Simulation summary

crystal & symmetry & case & method & n (film, λ = 193 nm) & imaginary refractive index k of the film at 193 nm \\
\hline
Cu1 Fe2 O12 P3 & P-1, #2 & gap: HSE06, wavelength: 193, period: 100, width: 30, height: 150 & r2SCAN+U with the gap of HSE06, with independent particles & 1.47 & 0.30 \\
CuPdF4 & C2/m & gap: G0W0, wavelength: 193, period: 100, width: 30, height: 150 & r2SCAN with the gap of VASP's G0W0 from r2SCAN, with independent particles & 1.75 & 0.18 \\
Na1 O6 Sb1 Sr1 Zr1 & F-43m, #216 & gap: G0W0, wavelength: 193, period: 100, width: 30, height: 150 & r2SCAN with the gap of G0W0 from r2SCAN, with independent particles & 2.22 & 0.00 \\
SrBi2O4 & C2/m & gap: HSE06, wavelength: 193, period: 100, width: 30, height: 100 & r2SCAN+rVV10 with the gap of HSE06, with independent particles & 2.19 & 1.18 \\
Ag1 Ir1 Tb4 & F-43m, #216 & gap: HSE06, wavelength: 193, period: 40, width: 12, height: 150 & r2SCAN, with independent particles & 1.27 & 1.69 \\
Mn1 N1 & F-43m, #216 & gap: HSE06, wavelength: 193, period: 100, width: 30, height: 150 & r2SCAN, with independent particles & 1.79 & 1.63 \\
Ga3 La3 Pt8 & C2/m, #12 & gap: HSE06, wavelength: 193, period: 100, width: 30, height: 150 & r2SCAN, with independent particles & 1.56 & 1.82 \\
Ge1 Li2 Pb1 S4 & I-42m, #121 & gap: own, wavelength: 193, period: 100, width: 30, height: 150 & r2SCAN+rVV10, with independent particles & 2.34 & 1.60 \\
Ge1 S3 Si1 & P21/c, #14 & gap: HSE06, wavelength: 193, period: 100, width: 30, height: 270 & r2SCAN with the gap of HSE06, with independent particles & 2.55 & 1.72 \\
Ag5Cr2F12 & P-1 & gap: HSE06, wavelength: 193, period: 100, width: 30, height: 150 & r2SCAN, with independent particles & 1.94 & 0.23 \\
TaNb3Ga2C2 & P3m1 & gap: HSE06, wavelength: 193, period: 100, width: 30, height: 150 & r2SCAN, with independent particles & 2.11 & 2.44 \\
O12 Pb5 V3 & P63/m, #176 & gap: own, wavelength: 193, period: 100, width: 30, height: 150 & r2SCAN, with independent particles & 2.62 & 1.52 \\
spinel Sn3N4 & - & gap: HSE06, wavelength: 193, period: 100, width: 30, height: 200 & r2SCAN+rVV10 with the gap of HSE06, with independent particles & 2.87 & 0.97 \\
Cu3 Nb2 O8 & P-1, #2 & gap: own, wavelength: 193, period: 100, width: 30, height: 150 & r2SCAN, with independent particles & 2.04 & 0.91 \\
B3 Ru2 Sc1 & Cmcm, #63 & gap: HSE06, wavelength: 193, period: 100, width: 30, height: 150 & r2SCAN, with independent particles & 1.91 & 1.99 \\
La3Te2S & P-3m1 & gap: HSE06, wavelength: 193, period: 100, width: 30, height: 150 & PBEsol, with independent particles & 1.89 & 2.06 \\
Ge1 Sb4 Se7 & P-3m1, #164 & gap: HSE06, wavelength: 193, period: 100, width: 30, height: 150 & r2SCAN+rVV10 with the gap of HSE06, with independent particles & 0.94 & 1.59 \\
Mo1 N4 Sr3 & C2/c, #15 & gap: HSE06, wavelength: 193, period: 100, width: 30, height: 240 & r2SCAN with the gap of HSE06, with independent particles & 2.25 & 1.26 \\
MgMn2O4 & I41/amd & gap: own, wavelength: 193, period: 100, width: 30, height: 150 & r2SCAN, with independent particles & 2.01 & 1.07 \\
Ba3 O6 Se1 & R-3, #148 & gap: HSE06 & r2SCAN with the gap of HSE06, with independent particles & 2.30 & 0.33 \\
Ba1 Bi1 In2 & Cmcm, #63 & gap: HSE06, wavelength: 193, period: 100, width: 30, height: 150 & r2SCAN, with independent particles & 0.79 & 2.04 \\
Cu1 Mg1 Sn1 & F-43m, #216 & gap: HSE06, wavelength: 193, period: 100, width: 30, height: 150 & PBEsol, with independent particles & 0.73 & 1.82 \\
CsCl-type MgRh & - & gap: HSE06, wavelength: 193, period: 100, width: 30, height: 150 & PBEsol, with independent particles & 1.04 & 1.21 \\